Calculated properties

We ran HSEsol on a (100)-oriented surface of Mo4Zr (I4/m) (3.6 Å slab) and found that its work function Φ is 4.29 eV.

We ran HSE06 hybrid DFT on a (110)-oriented surface of CuIrMg4 (P4/mmm) (9.1 Å slab) and found that its near-Fermi-level density of states (DOS, window half-width ≈ 0.2 eV) is 0.354 states/eV per atom.

When NbS2 (R-3m) is calculated with r²SCAN+D3(BJ), the unit cell dimension a is 3.370 Å, the c-axis length is 18.13 Å, the theoretical density is 4.386 g/cm^3, the ⟨d_NN⟩ is 2.473 Å and the mean interatomic distance between niobium and its 6 nearest neighbouring atoms is 2.473 Å. When NbS2 (phase not stated) is measured, the density is 4.4 g/cm³.

We ran MACE-MPA-0 (machine-learned potential) on ZnAg4Sr (P-6m2) and found that its arithmetic mean of the Voigt and Reuss shear moduli is 20.62 GPa, its VRH Young's modulus is 54.69 GPa, its second-order elastic constant C11 is 75.10 GPa, its second-order elastic constant C12 is 34.71 GPa, its second-order elastic constant C13 is 40.65 GPa and its second-order elastic constant C33 is 94.66 GPa.